Calculated properties

r²SCAN gives monoclinic La$_2$Ni$_2$Zn in C2/c, No. 15 a spectral reflectance R(λ) at 450 nm of 58 %, a spectral reflectance R(λ) at 550 nm of 57 %, a spectral reflectance R(λ) at 633 nm of 58 % and a spectral reflectance R(λ) at 650 nm of 58 %.
GW (G0W0@r2SCAN) gives rhombohedral Te in R-3, No. 148 a calculated band gap of 0.82 eV. In the lab, Te (P3121) shows a band gap of 0.32 eV (298 K).